Computed values

W2TiSiC4 in P3m1, No. 156; r2SCAN; volume 12.2 Å³/atom
Sr2Bi2O7 in Imma, -1% biaxial strain in the (010) plane; PBEsol; volume 14.9 Å³/atom